compound & space group & case & theory & remark & ballistic conductance relative to the clean film along the same crystal direction \\
\hline
titanium disilicide & Fddd & freestanding 0.87 nm thick membrane with (111) surface orientation, made, axes labelled so that a is shortest and c longest, 14-layer slab, both surfaces Si-terminated, cut plane 0.28 Å above the next Si layer, 4.4 F atoms/nm² in an ordered overlayer on the upper surface, T = 300 K, transport along [1$\bar{1}$0] & RPBE on rescaled r²SCAN geometries & not checked against measurements; for the clean film: partly reconstructed from the ideal cut & 0.795 \\